DFT results

monoclinic ZrO2, nitrogen–hydrogen complex (N_O–H_i), charge state +1, total spin 1/2, O site with CN = 3 (avg. O–Zr 2.09 Å), point group ≈ C1
functional: DFT-HSE06
remark: this charge is never the stable one
spin population summed over all H atoms: 0.04 electrons
spin population summed over all N atoms: 0.75 electrons
spin population summed over all O atoms: 0.21 electrons
spin population summed over all Zr atoms: 0.00 electrons

diamond cubic Si, hydrogen–oxygen complex (H_i–O_i), Q = 0, S = 1/2, point group ~Cs
functional: DFT-HSE06
remark: this charge is never the stable one; probably depends on the cell's size
spin population summed over all H atoms: 0.06 electrons
spin population summed over all O atoms: 0.01 electrons
spin population summed over all Si atoms: 0.92 electrons

monoclinic HfO2, nitrogen–hydrogen complex (N_O–H_i), charge state +1, total spin 1/2, O site with CN = 3 (avg. O–Hf 2.08 Å), point group ≈ C1
functional: DD-PBE0 on HSE06 geometries
remark: this charge is never the stable one
spin population summed over all H atoms: 0.04 electrons
spin population summed over all Hf atoms: 0.01 electrons
spin population summed over all N atoms: 0.71 electrons
spin population summed over all O atoms: 0.24 electrons

sinoite (Si2N2O), phosphorus–hydrogen complex (P_Si–H_i), charge state -1, total spin 1/2, approximate point group C1
functional: r2SCAN on HSE06 geometries
remark: this charge is never the stable one
spin population summed over all H atoms: 0.00 electrons
spin population summed over all N atoms: 0.21 electrons
spin population summed over all O atoms: 0.08 electrons
spin population summed over all P atoms: 0.67 electrons
spin population summed over all Si atoms: 0.04 electrons

zircon-type HfSiO4, vacancy–hydrogen complex (V_O–H_i), charge state -2, total spin 1/2, approximate point group C1
functional: DD-PBE0 on HSE06 geometries
spin population summed over all H atoms: 0.12 electrons
spin population summed over all Hf atoms: 0.55 electrons
spin population summed over all O atoms: 0.23 electrons
spin population summed over all Si atoms: 0.10 electrons

wurtzite ZnO (P63mc), vacancy of Zn next to interstitial H, charge +1, spin 1, about Cs symmetry
functional: DFT-HSE06
spin population summed over all H atoms: 0.00 electrons
spin population summed over all O atoms: 1.96 electrons
spin population summed over all Zn atoms: 0.04 electrons

α-quartz SiO2 (P3221), Sn on Si's site next to interstitial H, charge 0, spin 1/2, about C1 symmetry
functional: r2SCAN on HSE06 geometries
spin population summed over all H atoms: 0.00 electrons
spin population summed over all O atoms: 0.51 electrons
spin population summed over all Si atoms: 0.01 electrons
spin population summed over all Sn atoms: 0.48 electrons